{"formula": "AlBN2", "sg": "Cm, no. 8", "case": "(010) face, 6.7 Å thick film", "xc": "PBEsol", "ionization potential (IP) [eV]": 4.91}
{"formula": "W2Mo2S5Se3", "sg": "Cm, no. 8", "case": "free-standing 2D crystal, N = 2 layers", "xc": "HSE06@PBE", "remark": "doubtful", "ionization potential (IP) [eV]": 5.18}
{"formula": "CsICl2", "sg": "R-3m", "case": "(10-10) surface, 3.6 Å film", "xc": "r2SCAN", "ionization potential (IP) [eV]": 6.86}
{"formula": "BiSb5Te9", "sg": "Cm, no. 8", "case": "free-standing 2D crystal, N = 2 layers", "xc": "PBE+D4", "ionization potential (IP) [eV]": 4.86}